DFT results

- Cu2NiTaO6 in P1, No. 1: r²SCAN+U nearest neighbours (Ta–O) 1.88 Å, nearest neighbours (Cu–O) 1.94 Å, nearest neighbours (Ni–O) 2.00 Å
- SrY5 in Amm2, No. 38: r²SCAN net moment 0.69 μB per atom
- Cu2HgIn2S5 in Cm, No. 8: HSE06 with spin–orbit coupling mean electron mass 0.13 electron masses
- UAsP in P4/nmm, No. 129: r²SCAN plasma frequency 1.43 eV, rms Fermi velocity 2.07 ×10⁵ m/s, resistivity times mean free path 66.2 ×10⁻¹⁶ Ω m², lowest plasma frequency 0.50 eV, highest plasma frequency 1.71 eV, resistivity times mean free path along best axis 47.1 ×10⁻¹⁶ Ω m²